Simulation summary

Task: estimate the PBEsol ΔSCF on r2SCAN+rVV10 geometries result for a surface Zn atom (bonded to 5 O; 1.1 Å below the adsorbate-free surface's top heavy atom) beside intact adsorbed N2H4 on hydroxylated (0001) surface of wurtzite ZnO with 5.6 bridging OH groups per nm² (adsorbed at an areal density of 0.92/nm²) (remark: the slab has an unscreened polarization field; the slab's own field lowers the top's lines by roughly 0.2 eV against the substrate's; its calibration, in a metal, may not carry over; a bond of the surface opens).
Answer: Zn 2p3/2 binding energy (referenced to the vacuum level of the adsorbate-free surface, calibrated to one measured line) 1024.17 eV